DFT results

amorphous InGaZnO4 with a low mass density of 5.24 g cm⁻³, O atom (bonded to 1 In, 1 Ga and 1 Zn; 2.74 Å from the defect) at interstitial H (charge -1; as H on metal; nearest metals Zn at 1.6 Å, In at 2.0 Å, Ga at 2.9 Å, Ga at 3.1 Å and In at 3.3 Å) | r2SCAN (remark: such values missed their lab check; a learned potential made the glass; usually not the lowest form at this charge) | C_Q(¹⁷O) 5.76 MHz | EFG tensor asymmetry 0.25
amorphous In-Zn mixed oxide with a molar In-to-Zn ratio of 1:1, O atom (bonded to 1 In and 3 Zn at 1.95 to 2.15 Å), pristine, quenched model 3 | r2SCAN with semicore states (remark: such values missed their lab check; a learned potential made the glass) | C_Q(¹⁷O) 2.81 MHz
amorphous In2O3, O atom (bonded to 4 In at 2.06 to 2.45 Å) (the higher in coupling of 2 such), defect-free, quenched sample 2 | LAK on r2SCAN geometries (remark: such values missed their lab check; a learned potential made the glass) | C_Q(¹⁷O) 2.74 MHz
amorphous InGaZnO_x (In/Ga/Zn molar ratio 1/1/2), O atom (bonded to 1 In and 3 Zn at 1.94 to 2.14 Å), pristine, quenched model 4 | r2SCAN (remark: such values missed their lab check; a learned potential made the glass) | C_Q(¹⁷O) -1.46 MHz | EFG tensor asymmetry 0.60
amorphous InGaZnO_x (In/Ga/Zn molar ratio 1/1/4), O atom (bonded to 4 Zn; to 3 Zn without the defect; 3.91 Å from the defect) at an O vacancy holding one H (charge -1; as H on metal; the missing O was bonded to 4 Zn; nearest metals Zn at 1.1 Å, Zn at 1.6 Å, Zn at 2.2 Å, Zn at 3.2 Å and Zn at 3.3 Å) | HSE06 on r2SCAN geometries (remark: such values missed their lab check; a learned potential made the glass; metals trap two of the electrons, and in HSE06 such forms are almost never as stable as charge +1; includes a lasting rearrangement of the glass) | C_Q(¹⁷O) 1.39 MHz
amorphous InGaZnO_x (In/Ga/Zn molar ratio 2/2/1), O atom (bonded to 2 In and 1 Ga at 1.90 to 2.11 Å), pristine, quenched model 4 | HSE06 on r2SCAN geometries (remark: such values missed their lab check; a learned potential made the glass) | C_Q(¹⁷O) 5.18 MHz
amorphous InGaZnO_x (In/Ga/Zn molar ratio 4/1/1), O atom (bonded to 3 In and 1 Ga; 2.53 Å from the defect) at interstitial H (charge -1; as a hydroxyl; nearest metals Ga at 2.5 Å, In at 2.6 Å, In at 2.7 Å, Ga at 2.8 Å and In at 3.1 Å) | LAK on r2SCAN geometries (remark: such values missed their lab check; a learned potential made the glass; metals trap two of the electrons, and in HSE06 such forms are almost never as stable as charge +1; includes a lasting rearrangement of the glass) | C_Q(¹⁷O) 3.13 MHz
amorphous InGaZnO_x (In/Ga/Zn molar ratio 3/1/1), O atom (bonded to 2 Ga and 1 Zn; 2.60 Å from the defect) at an O vacancy (charge +2; the missing O was bonded to 2 In and 2 Zn; nearest metals Zn at 2.2 Å, In at 2.4 Å, In at 2.5 Å, Zn at 2.7 Å and Ga at 3.4 Å) | LAK on r2SCAN geometries (remark: such values missed their lab check; a learned potential made the glass) | C_Q(¹⁷O) 5.35 MHz
amorphous In-Zn mixed oxide with a molar In-to-Zn ratio of 5:1, O atom (bonded to 3 In and 1 Zn; 2.74 Å from the defect) at an O vacancy (charge +2; the missing O was bonded to 3 In and 1 Zn; nearest metals Zn at 2.5 Å, In at 2.6 Å, In at 2.7 Å, In at 2.7 Å and In at 3.0 Å) | r2SCAN (remark: such values missed their lab check; a learned potential made the glass) | C_Q(¹⁷O) 3.98 MHz | EFG tensor asymmetry 0.27
amorphous InGaZnO_x (In/Ga/Zn molar ratio 2/3/1), O atom (bonded to 1 In and 2 Ga; 3.34 Å from the defect) at interstitial H (charge -1; as a hydroxyl; nearest metals Ga at 2.5 Å, Ga at 2.7 Å, In at 2.8 Å, In at 3.0 Å and Ga at 3.2 Å) | r2SCAN (remark: such values missed their lab check; a learned potential made the glass; it may ionize in a larger cell; metals trap two of the electrons, and in HSE06 such forms are almost never as stable as charge +1) | C_Q(¹⁷O) 4.20 MHz | EFG tensor asymmetry 0.51
amorphous In-Zn mixed oxide with a molar In-to-Zn ratio of 2:1, O atom (bonded to 2 In and 2 Zn at 1.96 to 2.20 Å), pristine, quenched model 1 | r2SCAN with semicore states (remark: such values missed their lab check; a learned potential made the glass) | C_Q(¹⁷O) -0.80 MHz
amorphous InGaZnO_x (In/Ga/Zn molar ratio 10/1/1), O atom (bonded to 3 In; 3.22 Å from the defect) at an O vacancy holding one H (charge +1; as H on metal; the missing O was bonded to 3 In and 1 Zn; nearest metals In at 2.1 Å, In at 2.2 Å, Zn at 2.4 Å, In at 2.8 Å and In at 3.4 Å) | r2SCAN (remark: such values missed their lab check; a learned potential made the glass) | C_Q(¹⁷O) -3.20 MHz | EFG tensor asymmetry 0.27
amorphous InGaZnO_x (In/Ga/Zn molar ratio 5/1/3), O atom (bonded to 4 In; 3.51 Å from the defect) at interstitial H (charge -1; as a hydroxyl; nearest metals Ga at 2.4 Å, In at 2.4 Å, In at 2.7 Å, Ga at 2.9 Å and In at 2.9 Å) | r2SCAN (remark: such values missed their lab check; a learned potential made the glass; the structure isn't a minimum in HSE06; metals trap two of the electrons, and in HSE06 such forms are almost never as stable as charge +1; includes a lasting rearrangement of the glass) | C_Q(¹⁷O) 2.67 MHz | EFG tensor asymmetry 0.51
amorphous In-Ga-Zn oxide (In:Ga:Zn = 3:2:1), O atom (bonded to 3 In at 2.05 to 2.20 Å), defect-free, quenched sample 1 | HSE06 on r2SCAN geometries (remark: such values missed their lab check; a learned potential made the glass) | C_Q(¹⁷O) 4.17 MHz
am-Ga2O3, O atom (bonded to 3 Ga; 3.75 Å from the defect) at an O vacancy holding two H (charge 0; as two H on metals; the missing O was bonded to 3 Ga; nearest metals Ga at 1.6 Å, Ga at 1.8 Å, Ga at 2.7 Å, Ga at 2.8 Å and Ga at 3.4 Å) | r2SCAN (remark: such values missed their lab check; a learned potential made the glass) | C_Q(¹⁷O) 5.97 MHz | EFG tensor asymmetry 0.46
amorphous In-Zn mixed oxide with a molar In-to-Zn ratio of 1:5, O atom (bonded to 4 Zn; to 5 Zn without the defect; 2.55 Å from the defect) at an O vacancy (charge +2; the missing O was bonded to 4 Zn; nearest metals Zn at 2.1 Å, Zn at 2.5 Å, Zn at 2.6 Å, Zn at 2.7 Å and Zn at 3.7 Å) | LAK on r2SCAN geometries (remark: such values missed their lab check; a learned potential made the glass; includes a lasting rearrangement of the glass) | C_Q(¹⁷O) 3.86 MHz